Computed values

Mg3CdSe2STe [Cm, no. 8] by r²SCAN => average Mg-site bond length (4 nearest neighbors) 2.602 Å